Within RPBE, diffusion of O along the coincidence interface between Ir(111) and N-terminated TiN(111) (commensurate 16:13 interface supercell, rotated 13.9°, TiN strained 0.8%/0.8%) (remark: the same calculation in r2SCAN missed its lab check; an idealized interface; metastable, as the host can rebuild around the defect; some host atoms leave their sites in the lowest form) is found to have an energy of the interstitial O above the most stable state of O there of 0.00 eV.